Simulation summary

[transition-state theory on r2SCAN+rVV10] bare Ge(100), with buckled dimers (p(2×2)), PCl3 adsorbed, 1.28 nm² cell, gas at 10 Pa: lg θ_eq for molecular adsorption at 250 °C, with no reactions considered = -4.3
[transition-state theory on optB88-vdW//r2SCAN+rVV10] amorphous SiO₂ with 4.1×10¹⁴ OH/cm², dichlorobis(cyclopentadienyl)hafnium adsorbed on a full inhibitor layer of (dimethylamino)trimethylsilane (bound by SiMe3(NMe2) + H* → SiC3H9* + C2H7N; 2.8 per nm²), less one molecule per cell,, 1.45 nm² cell, gas at 10 Pa (remark: not checked against measurements; one patch of a glass that a learned potential made; the slab has a lower form; with estimated vibrations): lg θ_eq for molecular adsorption at 250 °C, with no reactions considered = -4.0
[transition-state theory on HSE06-D3(BJ)//r2SCAN+rVV10] a-Si₃N₄ surface bearing 4.3 NH₂ groups and 4.3 NH groups per nm², MoO2Cl2 adsorbed on a full inhibitor layer of benzenethiol (bound by PhSH + NH2* → C6H5S* + NH3; 3.4 per nm²), less one molecule per cell,, 1.16 nm² cell, gas at 10 Pa (remark: not checked against measurements; one patch of a glass that a learned potential made; the slab has a lower form; with estimated vibrations): lg θ_eq for molecular adsorption at 400 °C, with no reactions considered = -3.6
[transition-state theory on optB88-vdW//r2SCAN+rVV10] amorphous HfO₂ with 6.7×10¹⁴ OH/cm², tetrakis(dimethylamido)hafnium adsorbed on a full inhibitor layer of pyrrole (bound by pyrrole + OH* → C4H4N* + H2O; 3.3 per nm²), 1.19 nm² cell, gas at 10 Pa (remark: not checked against measurements; one patch of a glass that a learned potential made; with estimated vibrations): lg θ_eq for molecular adsorption at 250 °C, with no reactions considered = -4.1